DFT results

crystal & space group & case & theory & remark & result \\
\hline
β-Si$_3$N$_4$ & - & iron dopant on a silicon site (Fe$_\text{Si}$), charge 0, spin 2, about Cs symmetry, nucleus: Si with 4 N at 1.73 to 1.74 Å, 3.02 Å from the atom with the most spin & HSE06 & the ground state is unsure & integrated spin magnetization in the atom's Voronoi volume 0.007 electrons; site-projected net spin of s character (PAW sphere) 0.001 electrons; integrated p spin density inside the atomic PAW sphere 0.002 electrons; d contribution to the site's PAW-sphere spin magnetisation 0.001 electrons \\
2H-AlN & - & aluminum on the nitrogen site (Al$_\text{N}$), charge -1, spin 1/2, about Cs symmetry, nucleus: N with 4 Al at 1.86 to 1.91 Å, 3.15 Å from the atom with the most spin, mean of 2 alike & r2SCAN on HSE06 geometries & - & integrated spin magnetization in the atom's Voronoi volume 0.074 electrons \\
4H-SiC & - & carbon divacancy (Vac$_\text{C}$–Vac$_\text{C}$), 4H polytype, charge +1, spin 1/2, on the hexagonal site of C and the quasi-cubic site of C, about Cs symmetry, nucleus: Si with 4 C at 1.88 to 1.92 Å, 3.09 Å from the atom with the most spin, mean of 2 alike & DD-PBE0 on HSE06 geometries & - & integrated spin magnetization in the atom's Voronoi volume 0.006 electrons \\
diamond cubic Si & - & substitutional magnesium atom (Mg$_\text{Si}$), charge 0, spin 1, about C3v symmetry, nucleus: Si with 3 Si at 2.33 Å and 1 Mg at 2.49 Å, 4.18 Å from the atom with the most spin & PBEsol on HSE06 geometries & - & integrated spin magnetization in the atom's Voronoi volume 0.014 electrons \\
alpha-quartz SiO2 & P3221 & F on O's site next to Ge on Si's site, charge 0, spin 1/2, about C1 symmetry, nucleus: Si with 4 O at 1.60 to 1.61 Å, 3.17 Å from the atom with the most spin & HSE06 & - & integrated spin magnetization in the atom's Voronoi volume 0.005 electrons; site-projected net spin of s character (PAW sphere) 0.001 electrons; integrated p spin density inside the atomic PAW sphere 0.002 electrons; d contribution to the site's PAW-sphere spin magnetisation 0.002 electrons \\
monoclinic HfO$_2$ & - & tungsten dopant on a hafnium site (W$_\text{Hf}$), charge +1, spin 1/2, about C1 symmetry, nucleus: Hf with 7 O at 2.04 to 2.23 Å, 3.42 Å from the atom with the most spin & r2SCAN on HSE06 geometries & - & integrated spin magnetization in the atom's Voronoi volume 0.007 electrons \\
rutile SnO$_2$ & - & aluminum dopant on a tin site (Al$_\text{Sn}$), charge +1, spin 1, about C1 symmetry, nucleus: Sn with 6 O at 2.06 to 2.11 Å, 3.64 Å from the atom with the most spin, mean of 2 alike & HSE06 & - & integrated spin magnetization in the atom's Voronoi volume -0.001 electrons; site-projected net spin of s character (PAW sphere) -0.001 electrons; integrated p spin density inside the atomic PAW sphere -0.001 electrons \\
diamond-cubic Ge & - & divacancy (Vac$_\text{Ge}$–Vac$_\text{Ge}$), at the measured lattice, charge -1, spin 1/2, about Cs symmetry, nucleus: Ge with 4 Ge at 2.45 to 2.54 Å, 3.97 Å from the atom with the most spin, mean of 2 alike & HSE06 & this charge is never the stable one; may be spin-contaminated & integrated spin magnetization in the atom's Voronoi volume 0.024 electrons; site-projected net spin of s character (PAW sphere) 0.003 electrons; integrated p spin density inside the atomic PAW sphere 0.009 electrons \\